DFT (PBE) gives CdZn3S2Te2 in Cmm2 a bulk modulus K of 50 GPa.
PET-OMAD-S (machine-learned potential) predicts that rhombohedral Bi4SbAs3 in R3m, rhombohedral has an average volume per atom of 28.8 Å3/atom.
LAK predicts that rock-salt PbSe in Fm-3m has a calculated widest DOS gap near the Fermi level E_F of 1.062 eV and a calculated HOMO-LUMO energy gap ΔE_HL of 1.062 eV. Experiment gives it a band gap of 0.26 eV (halite, 298 K).
SevenNet-l3i5 (machine-learned potential) gives BaSr5GaBiO2 in P4/mmm a G_VRH of 16.10 GPa, a modulus of elasticity (Hill average) of 40.68 GPa, a stiffness matrix element C11 of 49.20 GPa, a stiffness matrix element C12 of 22.15 GPa, a stiffness matrix element C13 of 16.18 GPa and a stiffness matrix element C33 of 50.26 GPa.